DFT results

PBEsol+SOC gives InZn₃ in P6₃/mmc a N(E) within ~0.2 eV of EF of 0.337 states/eV per atom.
vdW-DF-C09 predicts that Ba2MgIn3 in Cm has a N(E) within ~0.2 eV of EF of 0.543 states/eV per atom.
r2SCAN+rVV10 gives TaRu2Pt in I-4m2 a N(E) within ~0.2 eV of EF of 0.592 states/eV per atom and an average Fermi velocity of 4.278 10⁵ m/s.
HSE06 gives CaZn2GaAl in Imm2 (on the lattice of LaZn2GaAl) a N(E) within ~0.2 eV of EF of 0.291 states/eV per atom.
AM05 predicts that RhPtAs in F-43m has a N(E) within ~0.2 eV of EF of 0.756 states/eV per atom, an average Fermi velocity of 3.162 10⁵ m/s, a single-crystal elastic constant C11 of 197.9 GPa, a single-crystal elastic constant C12 of 217.4 GPa and a single-crystal elastic constant C44 of 56.74 GPa.
r²SCAN gives ZnNi₂Ge in P4/mmm a N(E) within ~0.2 eV of EF of 0.438 states/eV per atom and an average Fermi velocity of 5.924 10⁵ m/s.
AM05 gives ZnRh₂CaSr in Imm2 a N(E) within ~0.2 eV of EF of 0.587 states/eV per atom.
r²SCAN predicts that NiCo₄Sc₅ in P4/mmm (uniaxially strained by +2.4% along [100]) has a N(E) within ~0.2 eV of EF of 0.392 states/eV per atom, a spin polarization around the Fermi energy of 25.85 %, a largest atomic spin magnetic moment of 1.163 μ_B, an E(ε) − E(0) of 4.688 meV/atom and an axial stress under uniaxial loading (tensile positive) of 4.045 GPa.
PBEsol gives AlPd₂Y₃ in P4/mmm a N(E) within ~0.2 eV of EF of 0.620 states/eV per atom, a Voigt–Reuss–Hill shear modulus of 33.81 GPa, a Hill-averaged Young's modulus of 89.48 GPa, a single-crystal elastic constant C11 of 124.0 GPa, a single-crystal elastic constant C12 of 67.73 GPa and a single-crystal elastic constant C13 of 68.57 GPa.
vdW-DF-cx gives ZrPtPdAu in Pmmm a N(E) within ~0.2 eV of EF of 1.218 states/eV per atom and an average Fermi velocity of 2.094 10⁵ m/s.
r2SCAN+D3(BJ) predicts that AgCu₄Y in F4̄3m (keeping the YPd₄Ag lattice) has a N(E) within ~0.2 eV of EF of 0.642 states/eV per atom.
r2SCAN+SOC predicts that Al₄Cu₂MoNb in P4̄m2 has a N(E) within ~0.2 eV of EF of 0.632 states/eV per atom.
LDA gives TiHf₂SSe₅ in Cm (under an applied pressure of 3 GPa) a N(E) within ~0.2 eV of EF of 0.185 states/eV per atom.
rVV10 predicts that WNb2S2Se4 in P3m1 has a N(E) within ~0.2 eV of EF of 0.567 states/eV per atom, a Voigt–Reuss–Hill shear modulus of 28.80 GPa, a Hill-averaged Young's modulus of 71.49 GPa, a single-crystal elastic constant C11 of 136.3 GPa, a single-crystal elastic constant C12 of 23.82 GPa and a single-crystal elastic constant C13 of 20.47 GPa.
HSE06 gives LaMgZn2 in Amm2 a N(E) within ~0.2 eV of EF of 0.357 states/eV per atom, an average Fermi velocity of 4.320 10⁵ m/s, a Voigt–Reuss–Hill shear modulus of 17.99 GPa, a Hill-averaged Young's modulus of 47.51 GPa, a Poisson's ratio (Hill) of 0.321 and a vL (polycrystal) of 3.665 km/s.
WC gives SnSc₂ in P6₃/mmc a N(E) within ~0.2 eV of EF of 1.511 states/eV per atom.
r2SCAN+SOC gives La2CdCu in P4/mmm a N(E) within ~0.2 eV of EF of 0.919 states/eV per atom and an average Fermi velocity of 3.596 10⁵ m/s.
rev-vdW-DF2 predicts that BaPdInSi2 in I4mm has a N(E) within ~0.2 eV of EF of 0.347 states/eV per atom.
WC predicts that SnGe2C5 in R3m has a N(E) within ~0.2 eV of EF of 0.088 states/eV per atom.
r2SCAN+rVV10 predicts that PdNi2InSb in P3m1 (at 7.5 GPa) has a N(E) within ~0.2 eV of EF of 0.473 states/eV per atom.
AM05 predicts that AlNb₂C MAX phase has a N(E) within ~0.2 eV of EF of 0.394 states/eV per atom.
HSE06 gives WLaO₄ in Cmmm (remark: doubtful: a missing or small moment may come from starting with too little spin, or none) a N(E) within ~0.2 eV of EF of 0.346 states/eV per atom.
PBEsol gives SnMn₅ in Cmmm (keeping the Mn₅Ge lattice) a N(E) within ~0.2 eV of EF of 0.983 states/eV per atom, a spin polarization around the Fermi energy of 6.17 % and a largest atomic spin magnetic moment of 2.538 μ_B.
LDA+SOC gives Ta₂SiGe in P2/m a N(E) within ~0.2 eV of EF of 0.429 states/eV per atom and an average Fermi velocity of 7.311 10⁵ m/s.